First-principles data

According to DFT-LDA, MgAuP (P63/mmc) has an E_f of -0.3 eV atom⁻¹.
According to rVV10, chromium selenide bromide (C2/m) has an E_f of -0.7 eV atom⁻¹.
According to GGA-PBEsol, Cd4HgSe2Te3 (R3m) has an E_f of -0.4 eV atom⁻¹.
At the r2SCAN+rVV10 level, HfSnTe4 (Cmc21) shows an E_f of -0.6 eV atom⁻¹.